formula & system & functional & remark & change in transition-state energy from the clean surface, with both energies relative to the gas [eV] \\
\hline
CH$_{3}$CH(CH$_{3}$)OH* → CH$_{3}$C(CH$_{3}$)OH* + H* on Ru(0001) at a TMM precoverage of 2.9 nm⁻² & 1.02 nm² cell, tmm: trimethylenemethane & rev-vdW-DF2 & this method missed its lab check on clean surfaces' barriers; it binds differently on the clean surface & 1.14 \\